DFT results

SiO2 in Cc by G0W0+BSE -> lowest direct exciton binding energy 1.371 eV, index of refraction n at a wavelength of 589 nm accounting for electron-hole attraction 1.490; vs measured: refractive index 1.47 (tridymite, at 589 nm, average over directions); SiO2 (α-quartz, P3121): exciton binding energy 0.6 eV (single crystal, approximate, absorption edge minus first exciton peak)
C10H6Al2F4N4 in C2/m, on the lattice of C10H6Ga2F4N4 by HSE06+BSE -> lowest direct exciton binding energy 1.692 eV, E_X (lowest bright state) 3.444 eV, index of refraction n at a wavelength of 589 nm accounting for electron-hole attraction 1.727
SeO3 in Ama2 by HSE06+BSE -> lowest direct exciton binding energy 1.935 eV, E_X (lowest bright state) 2.733 eV
C2H6N10S2 in P-1, -1% biaxial strain in the (001) plane by HSE06+BSE -> lowest direct exciton binding energy 1.317 eV, E_X (lowest bright state) 2.207 eV